Computed values

- YRu2Zn3 in No. 191: r²SCAN heat of formation -0.24 eV atom⁻¹
- TaMoSSe3 in P3m1: optB88-vdW (remark: doubtful: it includes the strain energy of another functional's geometry) heat of formation -0.77 eV atom⁻¹
- HgBe7S5Se3 in No. 156: r²SCAN heat of formation -0.92 eV atom⁻¹
- Mg2CdHg2Te5 in C2221: PBEsol heat of formation -0.46 eV atom⁻¹
- BeCdHgS3 in No. 8: r²SCAN heat of formation -0.69 eV atom⁻¹
- SrWAs3 in No. 12: r²SCAN heat of formation -0.29 eV atom⁻¹
- TaNiGa in No. 63: LDA (remark: doubtful: it includes the strain energy of another functional's geometry) heat of formation -0.32 eV atom⁻¹
- SrMg4Ge3 in No. 123: SevenNet-0 (machine-learned potential) heat of formation -0.40 eV atom⁻¹
- Ta8Ru3Mg in No. 123: r²SCAN heat of formation -0.12 eV atom⁻¹
- In3AlN3P in No. 156: PBEsol heat of formation -0.19 eV atom⁻¹
- CoFePdNi in No. 10: TM (remark: doubtful: it includes the strain energy of another functional's geometry) heat of formation 0.02 eV atom⁻¹
- Ga4B2As5Sb in No. 156: SevenNet-0 (machine-learned potential) heat of formation -0.03 eV atom⁻¹
- Hf2VRu in No. 123: PBEsol (remark: not the ground state) heat of formation -0.29 eV atom⁻¹
- BaSrSbBr in No. 160: HSE06 heat of formation -1.69 eV atom⁻¹
- MnVSe3 in No. 11: LDA (remark: doubtful: it includes the strain energy of another functional's geometry) heat of formation -0.49 eV atom⁻¹
- MnNi14Sn in P4/mmm: BEEF-vdW (remark: doubtful: it includes the strain energy of another functional's geometry) heat of formation -0.03 eV atom⁻¹
- Lu6Te2S in No. 12: vdW-DF-C09 (remark: doubtful: it includes the strain energy of another functional's geometry) heat of formation -0.84 eV atom⁻¹
- BaFePtP2 in F222: HSE06 heat of formation -0.85 eV atom⁻¹
- Ga2Al5P7 in R3m: HSE06 heat of formation -0.67 eV atom⁻¹
- BaZnSb2 in No. 129: optB88-vdW heat of formation -0.64 eV atom⁻¹
- Zr4Ru in No. 166: SCAN heat of formation -0.29 eV atom⁻¹
- SrCaZr3O8 in No. 8: MACE-MPA-0 (machine-learned potential) heat of formation -3.40 eV atom⁻¹
- Sb3Te4 in No. 176: PBEsol heat of formation 0.05 eV atom⁻¹
- Ba2SrIn3Ge3H3 in R3: HSE06 heat of formation -0.49 eV atom⁻¹
- GaSbO4 in No. 12: SCAN (remark: doubtful: it includes the strain energy of another functional's geometry) heat of formation -1.70 eV atom⁻¹
- ordered Mg0.5Cd0.5BeTe2 in No. 156: SevenNet-l3i5+D3(BJ) (machine-learned potential) heat of formation -0.36 eV atom⁻¹
- MgSc2O in No. 166: BLYP heat of formation -1.53 eV atom⁻¹
- YSc5SiSe3S2 in Cm: WC (remark: doubtful: it includes the strain energy of another functional's geometry) heat of formation -1.70 eV atom⁻¹
- Pt4In in No. 74: r²SCAN heat of formation -0.30 eV atom⁻¹
- NbPtSTe3 in P3m1: RPA@r²SCAN heat of formation -0.52 eV atom⁻¹
- WSiO4 in No. 47, ordered Pmm2 structure with 50% unlike-atom pairs: r²SCAN heat of formation -2.29 eV atom⁻¹
- CuBi2F8 in No. 12: PBEsol heat of formation -2.07 eV atom⁻¹